r²SCAN+rVV10 run on Si(100)-(2×1), with one H on each dimer atom, Al atom (in C6H19AlN3; bonded to 3 N, and to Si of the surface) of reacted Al(NMe2)3 (turned into C6H19AlN3 (with H from the slab, on Si)), coverage 0.85 per nm² (remark: other products may be lower) finished: shortest Al–N bond length = 1.80 Å, max. Al-N bond distance = 2.02 Å, Al–Si(surf) bond length = 2.49 Å, vertical distance above the highest heavy atom of the adsorbate-free surface = 2.6 Å
r²SCAN+rVV10 run on bare, unpassivated (10-10) AlN, surface Al atom (bonded to 3 N, and to N of the adsorbate; 0.1 Å above the adsorbate-free surface's top heavy atom) beside intact adsorbed SiMe3(NMe2), at a coverage of 1.08/nm² (remark: at best metastable, as a reacted form is lower) finished: shortest Al–N bond length = 1.80 Å, max. Al-N bond distance = 1.90 Å, surface–adsorbate Al–N bond length = 2.06 Å
r²SCAN+rVV10 run on amorphous Al2O3 with 7.2 OH groups/nm², Al atom (bonded to 3 N, and to O of the surface) of intact adsorbed Al(NMe2)3, at a coverage of 0.90/nm² (remark: one small patch, and a learned potential made the glass; the surface is metastable, as it has a lower form; at best metastable, as a reacted form is lower; a bond of the surface opens) finished: shortest Al–N bond length = 1.81 Å, max. Al-N bond distance = 2.01 Å, Al–O(surf) bond length = 1.87 Å, vertical distance above the highest heavy atom of the adsorbate-free surface = 1.0 Å